optB88-vdW gives a 2D sheet of dipotassium monoxide (K2O) (keeping the Tl2O lattice) an ionization potential (IP) of 0.72 eV.